At the r2SCAN level, MgPdZn2 (Fm-3m) shows a total solar absorptance of a smooth, flat surface of 23 %, a −ε1/ε2 at 633 nm of 2.12, a reflectance (633 nm) of 77 % and a visible light transmittance of a film 10 nm thick of 50 %.